DFT results

Formula	Case	Method	Remark	B 1s XPS binding energy referred to the vacuum level of the surface before adsorption and calibrated to a single measured peak [eV]
dried amorphous SiO2 surface with strained, exposed Si and a free OH density of 1.4 nm⁻²	B atom (bonded to 3 F, and to O of the surface) of intact adsorbed BF3, adsorbed at a surface density of 0.69 × 10¹⁴ per cm²	HSE06 ΔSCF on r²SCAN+rVV10 geometries	its lab check passed, but had no case like this; one small patch, and a learned potential made the glass; the surface is metastable, as it has a lower form; at best metastable, as a reacted form is lower	199.53